{"formula": "intermetallic Mg5Au", "sg": "Cmmm", "xc": "r2SCAN", "occupation n_5d per Au atom": 9.8, "normalized first moment of the occupied Au 5d projected density of states about EF [eV]": -5.10}
{"formula": "Ca6Mg5Zn", "sg": "Cmmm", "xc": "r2SCAN", "occupation n_3d per Zn atom": 10, "normalized first moment of the occupied Zn 3d projected density of states about EF [eV]": -7.02}
{"formula": "intermetallic BaAu4Ga4", "sg": "P42/nmc", "xc": "r2SCAN", "occupation n_5p per Ba atom": 6.0, "normalized first moment of the occupied Ba 5p projected density of states about EF [eV]": -13.81, "occupation n_5d per Au atom": 9.6, "normalized first moment of the occupied Au 5d projected density of states about EF [eV]": -5.07, "occupation n_4s per Ga atom": 1.4, "normalized first moment of the occupied Ga 4s projected density of states about EF [eV]": -6.31}
{"formula": "intermetallic YZrRuIr", "sg": "F-43m", "xc": "r2SCAN", "occupation n_4d per Y atom": 2.2, "normalized first moment of the occupied Y 4d projected density of states about EF [eV]": -3.07, "occupation n_4d per Zr atom": 2.8, "normalized first moment of the occupied Zr 4d projected density of states about EF [eV]": -2.96, "occupation n_4d per Ru atom": 7.4, "normalized first moment of the occupied Ru 4d projected density of states about EF [eV]": -2.39}
{"formula": "Rb2CuNiCl6 (rubidium copper nickel chloride)", "sg": "I4/mmm", "xc": "r2SCAN+U", "occupation n_3p per Cl atom": 5.6, "occupied Cl 3p band center relative to the valence band maximum [eV]": -1.57}
{"formula": "Bi2 Cl1 In1 O4", "sg": "P4/mmm", "xc": "r2SCAN", "occupation n_5p per In atom": 0.7, "occupied In 5p band center relative to the valence band maximum [eV]": -3.50, "occupation n_2p per O atom": 4.9, "occupied O 2p band center relative to the valence band maximum [eV]": -2.62, "occupation n_3p per Cl atom": 5.6, "occupied Cl 3p band center relative to the valence band maximum [eV]": -2.17}
{"formula": "Ag1 O7 Se2 Ta1", "sg": "Cmcm", "xc": "r2SCAN+rVV10", "occupation n_4d per Ag atom": 9.9, "occupied Ag 4d band center relative to the valence band maximum [eV]": -1.44, "occupation n_5d per Ta atom": 2.3, "occupied Ta 5d band center relative to the valence band maximum [eV]": -5.20, "occupation n_4p per Se atom": 2.0, "occupied Se 4p band center relative to the valence band maximum [eV]": -5.93}
{"formula": "MnFeNiSi", "sg": "F-43m", "xc": "r2SCAN", "occupation n_3d per Mn atom": 5.8, "normalized first moment of the occupied Mn 3d projected density of states about EF [eV]": -2.62, "occupation n_3d per Fe atom": 7.1, "normalized first moment of the occupied Fe 3d projected density of states about EF [eV]": -1.83, "occupation n_3d per Ni atom": 8.8, "normalized first moment of the occupied Ni 3d projected density of states about EF [eV]": -2.90}
{"formula": "NaBa2Cu3O6 (sodium barium copper oxide)", "sg": "Fmmm", "xc": "r2SCAN", "occupation n_5p per Ba atom": 5.9, "occupied Ba 5p band center relative to the valence band maximum [eV]": -11.81, "occupation n_3d per Cu atom": 9.2, "occupied Cu 3d band center relative to the valence band maximum [eV]": -3.41, "occupation n_2p per O atom": 5.2, "occupied O 2p band center relative to the valence band maximum [eV]": -3.11}
{"formula": "CuAuSe3S", "sg": "P21/m", "xc": "r2SCAN", "occupation n_3d per Cu atom": 9.7, "occupied Cu 3d band center relative to the valence band maximum [eV]": -2.24, "occupation n_5d per Au atom": 9.2, "occupied Au 5d band center relative to the valence band maximum [eV]": -4.92, "occupation n_4p per Se atom": 4.2, "occupied Se 4p band center relative to the valence band maximum [eV]": -3.86}
{"formula": "intermetallic ScCoIn5", "sg": "P4/mmm", "xc": "r2SCAN", "occupation n_5p per In atom": 2.1, "normalized first moment of the occupied In 5p projected density of states about EF [eV]": -3.61}
{"formula": "NaVTe2 (sodium vanadium telluride)", "sg": "C2/m", "xc": "r2SCAN+rVV10", "occupation n_3d per V atom": 3.8, "normalized first moment of the occupied V 3d projected density of states about EF [eV]": -1.46, "occupation n_5s per Te atom": 1.8, "normalized first moment of the occupied Te 5s projected density of states about EF [eV]": -10.97, "occupation n_5p per Te atom": 4.7, "normalized first moment of the occupied Te 5p projected density of states about EF [eV]": -2.59}
{"formula": "Sr2Ag4GaSn3", "sg": "P-4m2", "xc": "r2SCAN", "occupation n_4d per Ag atom": 9.8, "normalized first moment of the occupied Ag 4d projected density of states about EF [eV]": -5.11, "occupation n_4s per Ga atom": 1.5, "normalized first moment of the occupied Ga 4s projected density of states about EF [eV]": -5.80, "occupation n_4p per Ga atom": 2.4, "normalized first moment of the occupied Ga 4p projected density of states about EF [eV]": -2.55}
{"formula": "FeNi14Sb (iron nickel antimonide)", "sg": "P4/mmm", "xc": "r2SCAN", "occupation n_5p per Sb atom": 3.7, "normalized first moment of the occupied Sb 5p projected density of states about EF [eV]": -5.69}
{"formula": "Hf3Ni4Bi2Sb2", "sg": "I-42m", "xc": "r2SCAN", "occupation n_6p per Bi atom": 3.7, "occupied Bi 6p band center relative to the valence band maximum [eV]": -2.99, "occupation n_5s per Sb atom": 1.5, "occupied Sb 5s band center relative to the valence band maximum [eV]": -10.14, "occupation n_5p per Sb atom": 3.7, "occupied Sb 5p band center relative to the valence band maximum [eV]": -3.59}
{"formula": "C26H22N6", "sg": "P-1", "xc": "r2SCAN+rVV10", "occupation n_2p per C atom": 2.8, "occupied C 2p band center relative to the valence band maximum [eV]": -5.01, "occupation n_1s per H atom": 0.7, "occupied H 1s band center relative to the valence band maximum [eV]": -5.59, "occupation n_2p per N atom": 3.3, "occupied N 2p band center relative to the valence band maximum [eV]": -4.39}
{"formula": "Ca2Ga2Si (calcium gallium silicide)", "sg": "C2/m", "xc": "r2SCAN", "occupation n_4s per Ga atom": 1.3, "normalized first moment of the occupied Ga 4s projected density of states about EF [eV]": -6.67, "occupation n_4p per Ga atom": 2.8, "normalized first moment of the occupied Ga 4p projected density of states about EF [eV]": -2.55, "occupation n_3p per Si atom": 3.4, "normalized first moment of the occupied Si 3p projected density of states about EF [eV]": -3.08}
{"formula": "Bi1 Cl5 Hg4 S2", "sg": "P21", "xc": "r2SCAN+rVV10", "occupation n_6s per Bi atom": 2.0, "occupied Bi 6s band center relative to the valence band maximum [eV]": -9.17, "occupation n_6p per Bi atom": 1.8, "occupation n_5d per Hg atom": 9.9, "occupied Hg 5d band center relative to the valence band maximum [eV]": -5.49, "occupation n_3p per S atom": 4.8}
{"formula": "C10H13NOS", "sg": "P-1", "xc": "r2SCAN+rVV10", "occupation n_2p per N atom": 3.6, "occupied N 2p band center relative to the valence band maximum [eV]": -6.33, "occupation n_3p per S atom": 4.4, "occupied S 3p band center relative to the valence band maximum [eV]": -1.41}
{"formula": "TlAgNpSe3 (thallium silver neptunium selenide)", "sg": "Cmcm", "xc": "r2SCAN+rVV10", "occupation n_6s per Tl atom": 1.9, "occupied Tl 6s band center relative to the valence band maximum [eV]": -4.35, "occupation n_6p per Tl atom": 0.9, "occupation n_4d per Ag atom": 9.7, "occupied Ag 4d band center relative to the valence band maximum [eV]": -3.90, "occupation n_6d per Np atom": 2.3}
{"formula": "C14H26Cu2N4O10", "sg": "P-1", "xc": "r2SCAN+rVV10", "occupation n_2p per N atom": 3.9, "occupied N 2p band center relative to the valence band maximum [eV]": -6.06, "occupation n_1s per H atom": 0.5, "occupied H 1s band center relative to the valence band maximum [eV]": -6.22, "occupation n_3d per Cu atom": 9.3, "occupied Cu 3d band center relative to the valence band maximum [eV]": -2.17}
{"formula": "intermetallic La3Mg7In4", "sg": "C2/m", "xc": "r2SCAN", "occupation n_5p per In atom": 3.2, "normalized first moment of the occupied In 5p projected density of states about EF [eV]": -1.72}
{"formula": "Ca2PdP (calcium palladium phosphide)", "sg": "P21/m", "xc": "r2SCAN", "occupation n_4d per Pd atom": 9.6, "normalized first moment of the occupied Pd 4d projected density of states about EF [eV]": -3.05, "occupation n_3p per P atom": 4.6, "normalized first moment of the occupied P 3p projected density of states about EF [eV]": -2.87}
{"formula": "C34H18O20Sr5", "sg": "P-1", "xc": "r2SCAN+rVV10", "occupation n_1s per H atom": 0.7, "occupied H 1s band center relative to the valence band maximum [eV]": -5.25, "occupation n_2p per C atom": 2.6, "occupied C 2p band center relative to the valence band maximum [eV]": -4.49, "occupation n_2p per O atom": 4.8, "occupied O 2p band center relative to the valence band maximum [eV]": -2.75}
{"formula": "La3Y4Te8 (lanthanum yttrium telluride)", "sg": "C2/m", "xc": "r2SCAN+rVV10", "occupation n_5d per La atom": 2.2, "occupation n_4f per La atom": 0.2, "normalized first moment of the occupied La 4f projected density of states about EF [eV]": -2.27, "occupation n_4d per Y atom": 2.1, "occupation n_5s per Te atom": 1.6, "normalized first moment of the occupied Te 5s projected density of states about EF [eV]": -12.28}
{"formula": "zirconium molybdate", "sg": "P-31c", "xc": "r2SCAN+rVV10", "occupation n_4d per Zr atom": 1.6, "occupied Zr 4d band center relative to the valence band maximum [eV]": -3.10, "occupation n_4d per Mo atom": 3.4, "occupied Mo 4d band center relative to the valence band maximum [eV]": -3.59, "occupation n_2p per O atom": 4.7, "occupied O 2p band center relative to the valence band maximum [eV]": -1.90}
{"formula": "K2MnCr2S6 (potassium manganese chromium sulfide)", "sg": "C2/m", "xc": "r2SCAN", "occupation n_3p per K atom": 6.0, "occupied K 3p band center relative to the valence band maximum [eV]": -13.94, "occupation n_3d per Mn atom": 5.2, "occupied Mn 3d band center relative to the valence band maximum [eV]": -3.40, "occupation n_3d per Cr atom": 4.7, "occupied Cr 3d band center relative to the valence band maximum [eV]": -1.95}
{"formula": "intermetallic Zr3Ni4Bi4", "sg": "I-42m", "xc": "r2SCAN", "occupation n_6p per Bi atom": 3.7, "occupied Bi 6p band center relative to the valence band maximum [eV]": -2.95}
{"formula": "intermetallic La2CoNi", "sg": "P21/m", "xc": "r2SCAN", "occupation n_3d per Ni atom": 8.8, "normalized first moment of the occupied Ni 3d projected density of states about EF [eV]": -1.97}
{"formula": "Sr2Ag2NpS5 (strontium silver neptunium sulfide)", "sg": "C2/m", "xc": "r2SCAN", "occupation n_4d per Ag atom": 9.8, "occupied Ag 4d band center relative to the valence band maximum [eV]": -3.42, "occupation n_6d per Np atom": 2.3, "occupation n_5f per Np atom": 4.0, "occupied Np 5f band center relative to the valence band maximum [eV]": -0.95, "occupation n_3p per S atom": 4.9}
{"formula": "C13H13ClN2O2", "sg": "P21", "xc": "r2SCAN+rVV10", "occupation n_2p per N atom": 3.9, "occupied N 2p band center relative to the valence band maximum [eV]": -5.80, "occupation n_3p per Cl atom": 5.1, "occupied Cl 3p band center relative to the valence band maximum [eV]": -3.23}
{"formula": "Ru6ZnP4", "sg": "P-6m2", "xc": "r2SCAN", "occupation n_4d per Ru atom": 7.3, "normalized first moment of the occupied Ru 4d projected density of states about EF [eV]": -2.89, "occupation n_3d per Zn atom": 10, "normalized first moment of the occupied Zn 3d projected density of states about EF [eV]": -7.50, "occupation n_3p per P atom": 3.4, "normalized first moment of the occupied P 3p projected density of states about EF [eV]": -5.30}